## Sb₄Te₃ in R3̄m, #166, at a temperature of 300 K
r2SCAN+rVV10 results
median heat-carrier speed in the most thermally conductive direction: 1.0 km/s
median phonon scattering time for heat-carrying modes in the direction of best heat conduction: 7.6 ps

## gurimite (Ba₃V₂O₈)
r2SCAN results
1D u_rms(Ba) at 298 K: 0.105 Å
1D u_rms(V) at 298 K: 0.079 Å
1D u_rms(O) at 298 K: 0.126 Å

## Ag2Zn2TeO6 in C2/m
r2SCAN results
theoretical band gap: 1.1 eV

## Ba2CaSeO6 in Fm-3m
r2SCAN results
remark: without LO-TO splitting
maximum zone-center phonon frequency (no LO-TO splitting): 712 cm^-1

## BaYCuTe₃ in Cmcm, #63, negative charge carriers (e⁻)
HSE06 + spin-orbit coupling results
thermoelectric power at 300 K and a carrier density of 1e+18 cm⁻³: -405 μV K⁻¹
thermoelectric power at 300 K and a carrier density of 1e+19 cm⁻³: -214 μV K⁻¹
thermoelectric power at 300 K and a carrier density of 1e+20 cm⁻³: -70 μV K⁻¹

## SrLa₅F₁₇ in P1, #1
r2SCAN results
refractive index for light polarized at θ = 62° from z and φ = −93° from x: 1.619
refractive index for light polarized at θ = 34° from z and φ = 125° from x: 1.622
refractive index for light polarized at θ = 72° from z and φ = 6° from x: 1.628

## Ba3GeO in Pnma
r2SCAN + spin-orbit coupling results
remark: The undoped crystal's own electrons and holes change the coefficient by 10 μV/K or more up to 10¹⁹ per cm³ at 600 K and up to 10²⁰ at 900 K, and the second set's often at heavier doping and lower temperature too. Those values hang on the gap, and on giving electrons and holes the same relaxation time. r2SCAN usually makes a gap too narrow. HSE06 gives these bands a gap of 0.57 eV
intrinsic S at T = 300 K (DOS scattering model): -627 μV K⁻¹
intrinsic S at T = 600 K (DOS scattering model): -312 μV K⁻¹
intrinsic S at T = 900 K (DOS scattering model): -201 μV K⁻¹

## B1 BaTe, p-type conduction
r2SCAN + spin-orbit coupling results
thermoelectric power at 900 K and a carrier density of 1e+18 cm⁻³: 660 μV K⁻¹
thermoelectric power at 900 K and a carrier density of 1e+19 cm⁻³: 462 μV K⁻¹
thermoelectric power at 900 K and a carrier density of 1e+20 cm⁻³: 272 μV K⁻¹
thermoelectric power at 900 K and a carrier density of 1e+21 cm⁻³: 129 μV K⁻¹